According to SG4, the Mg_Sc defect (site 2 of 3) in tetragonal Sc₅PtAu₄ [P4/mmm] (site fraction 1/20) has a density of states within about 0.4 eV of the Fermi energy of 0.766 states/eV per atom.
At the LDA level, cubic Nb₆BiSb [Pm-3] shows a density of states within about 0.4 eV of the Fermi energy of 0.713 states/eV per atom.
According to HSE03, tetragonal RhSn₄ [I4₁/acd] (remark: doubtful) has a density of states within about 0.4 eV of the Fermi energy of 0.325 states/eV per atom.
At the mBEEF level, a neutral O vacancy (site 2 of 3) in Ag2P2O7 [C2/m] (33-atom cell) shows a density of states within about 0.4 eV of the Fermi energy of 0.291 states/eV per atom.
At the r2SCAN+SOC level, trigonal Sc₇Hf₂ [P-31m] shows a density of states within about 0.4 eV of the Fermi energy of 1.488 states/eV per atom.
At the r2SCAN+SOC level, the Ag_Al defect in tetragonal Pt₃Al [P4/mbm] (site fraction 1/8) shows a density of states within about 0.4 eV of the Fermi energy of 0.596 states/eV per atom.
At the HSE03 level, tetragonal ZrNi₂Si₂ [I4/mmm] shows a density of states within about 0.4 eV of the Fermi energy of 0.426 states/eV per atom.
At the HSE06 level, a neutral W vacancy (site 2 of 2) in Ta4W3Mo [Pmmm] (32-atom cell) (remark: doubtful: the average over energy may be far from the value at the Fermi level itself, and can even change the other way) shows a density of states within about 0.4 eV of the Fermi energy of 0.717 states/eV per atom.
At the HISS level, the V_Sc⁰ defect (next to 6 Ga, 2 In and 6 Sc) in orthorhombic Sc₆InGa₅ [Immm] (24-atom host supercell) shows a density of states within about 0.4 eV of the Fermi energy of 0.434 states/eV per atom.
At the MS0 level, W substituting for Hf (14-fold site) in Hf6BGe2 [P31m] (1 in 18) shows a density of states within about 0.4 eV of the Fermi energy of 0.492 states/eV per atom.
At the PBEsol level, As substituting for S in Ag2CuSnS4 [I-4] (6.25% As) shows a density of states within about 0.4 eV of the Fermi energy of 0.488 states/eV per atom.
At the PBEsol level, Ca2Ag2AlGa5 [Amm2] shows a density of states within about 0.4 eV of the Fermi energy of 0.349 states/eV per atom and a ΔE_mix vs. I4mm CaAgGa₃ and I4mm CaAgAl₃ of 16.74 meV atom⁻¹.
At the HSE06 level, the P_Se defect in rhombohedral Ni₃InSnSe₂ [R-3m] (site fraction 1/8) shows a density of states within about 0.4 eV of the Fermi energy of 0.312 states/eV per atom.
According to HSE03, the Pd_Cu defect (site 2 of 2) in tetragonal Cu₃Al [I4/mmm] (with 4.17% palladium) has a density of states within about 0.4 eV of the Fermi energy of 0.239 states/eV per atom.
At the HSE06 level, the V_Se⁰ defect (site 2 of 3) in orthorhombic TaWSe₃Te [Imm2] (24-atom host supercell) shows a density of states within about 0.4 eV of the Fermi energy of 0.349 states/eV per atom.
According to r²SCAN, the V_Sn⁰ defect (4-fold site) in cubic Co₃Sn₇ [Im-3m] (40-atom host supercell) has a density of states within about 0.4 eV of the Fermi energy of 0.424 states/eV per atom.
According to HISS, the Ca_Mg⁰ defect (site 3 of 3) in tetragonal CaMg₅Sc₄ [P4/mmm] (40-atom host supercell) has a density of states within about 0.4 eV of the Fermi energy of 0.704 states/eV per atom.
At the PBEsol level, a neutral Sn vacancy in Hf3SnN2 [P63/mmc] (36-atom cell) shows a density of states within about 0.4 eV of the Fermi energy of 0.391 states/eV per atom.
At the r2SCAN-L level, the W_Rh⁰ defect (next to 12 Rh) in cubic WRh₇ [Fm-3m] (32-atom host supercell) shows a density of states within about 0.4 eV of the Fermi energy of 1.067 states/eV per atom.
According to r2SCAN+rVV10, the V_Pt⁰ defect (6-fold site) in monoclinic La₃Rh₂Pt₇ [C2/m] (36-atom host supercell) has a density of states within about 0.4 eV of the Fermi energy of 0.705 states/eV per atom.
At the r²SCAN level, the V_Sb⁰ defect in tetragonal ZrNbSb [I4/mmm] (30-atom host supercell) shows a density of states within about 0.4 eV of the Fermi energy of 0.603 states/eV per atom.
According to PBEsol, a neutral Ca vacancy (next to 7 Ag, 1 Bi and 6 Ca) in Ca4Ag3Bi [R-3m] (32-atom cell) has a density of states within about 0.4 eV of the Fermi energy of 0.478 states/eV per atom.
At the r²SCAN level, Fe substituting for Ta in Ta4N5 [I4/m] (1 in 16) shows a density of states within about 0.4 eV of the Fermi energy of 0.183 states/eV per atom, a spin polarisation of the electronic states near the Fermi level of -7.96 %, a net spin magnetisation per cell of 3.343 μ_B and a maximum local spin moment of 3.218 μ_B.
At the AM05 level, cubic CoO [Fm-3m] shows a density of states within about 0.4 eV of the Fermi energy of 1.496 states/eV per atom, a spin polarisation of the electronic states near the Fermi level of -73.15 % and a maximum local spin moment of 2.419 μ_B. Experimentally, CoO (Fm-3m) has an ordered moment of 3.7 μB (rock salt, for Co).